Calculations on the reaction Al(CH3CH(CH2)CH3)(CH3CH(CH3)O)* → Al(CH3CH(CH3)O)* + CH3CH(CH2)CH3* on Al-terminated γ-TiAl(110) with optB88-vdW//rev-vdW-DF2 (remark: the same calculation in rev-vdW-DF2 missed its lab check) yield an activation barrier from the adsorbed reactant of 1.01 eV.

Calculations on the O atom (of those within 4 Å) whose 1s level changes most at an O vacancy holding one H (charge +1) in amorphous In-Zn mixed oxide with a molar In-to-Zn ratio of 1:3 with r2SCAN ΔSCF (remark: not checked against measurements; a learned potential made the glass; without the cell's charged background, about 0.2 eV higher per unit of positive charge; some sites aren't minima in HSE06; some sites include a lasting rearrangement of the glass) yield a core-level O 1s binding-energy shift (relative to its element's mean in the defect-free film, mean over 12 sites) of 0.15 eV, a core-level O 1s binding-energy shift (relative to its element's mean in the defect-free film, lowest of 12 sites) of -0.46 eV and a core-level O 1s binding-energy shift (relative to its element's mean in the defect-free film, highest of 12 sites) of 0.56 eV.

Calculations on C at the Σ7 (321) symmetric tilt boundary with a [-111] tilt axis in fcc copper (interstitial impurity, 4.18 impurity atoms per nm²) with DFT (r2SCAN) yield a shortest C-Cu distance of 2.01 Å, a Bader charge of the C solute of -1.02 e and an expansion normal to the boundary, relative to the clean one of 0.07 Å.

Calculations on gaseous LaCl3(SMe2) (name: trichloro(dimethyl sulfide)lanthanum) with binary-encounter-Bethe (BEB) theory on Hartree-Fock orbitals with an ωB97M-V threshold (remark: not checked against measurements; Hartree-Fock's electronic state may differ from DFT's) yield a total electron-impact ionization cross section at 12 eV of 0.367 Å², a total electron-impact ionization cross section at 15 eV of 3.47 Å², a total electron-impact ionization cross section at 20 eV of 8.89 Å², a total electron-impact ionization cross section at 30 eV of 16.0 Å², a total electron-impact ionization cross section at 50 eV of 21.9 Å² and a total electron-impact ionization cross section at 70 eV of 23.0 Å².

With DFT (r2SCAN), we obtain for an In atom (with a share of the trapped electrons; neighbours O at 2.11, 2.15 and 2.20 Å; nearest metal In at 2.80 Å; 2.22 Å from the defect) at an O vacancy holding one H (charge -1; as H on metal; the missing O was bonded to 2 In and 2 Ga; nearest metals Ga at 2.0 Å, In at 2.1 Å, In at 2.2 Å, Ga at 2.2 Å and In at 3.5 Å) in amorphous In-Ga-Zn-O (In:Ga:Zn = 3:2:1) (remark: a learned potential made the glass; metals trap two of the electrons, and in HSE06 such forms are almost never as stable as charge +1) a gain of s electrons in the atom's sphere (relative to the same atom without the defect) of 0.14.

With rev-vdW-DF2, we obtain for the dissociation of adsorbed CHCCHCHCHCHO into adsorbed CHCCHCCHCHO and H on Ru(0001) (remark: not checked against measurements) a reaction energy (each species adsorbed separately) of -0.34 eV.

With HSE06 (relaxed in HSE06), we obtain for the O-site F dopant in amorphous InGaZnO (In/Ga/Zn = 2/3/1) (3-fold O site, pre-defect bonds to In of 2.05/2.08/2.11 Å) (remark: a learned potential made the glass; not checked against measurements; one site in one model; the glass itself moved as HSE06 relaxed it) a reaction energy of filling the O vacancy (negative if favourable) (from ½F2, charge 0 when empty and +1 when filled, Fermi level at the conduction band minimum) of -4.20 eV and a reaction energy of filling the O vacancy (negative if favourable) (from ½F2, charge +2 when empty and +1 when filled, Fermi level at the conduction band minimum) of -4.41 eV.

With transition-state theory on HSE06-D3(BJ)//r2SCAN+rVV10, we obtain for the reaction SiH3Cl(g) → SiH3* + Cl* (dissociative adsorption) at two neighbouring top atoms (bare Si and bare Si) on otherwise H-terminated Si(111) (1.15 nm² supercell) (remark: r2SCAN+rVV10 missed its lab check on barriers) a log10 of the rate constant of crossing the barrier in s⁻¹ (from the adsorbed state, 800 °C) of 10.7 and a log10 of the rate constant of crossing the barrier in s⁻¹ (from the adsorbed state, 1000 °C) of 10.8.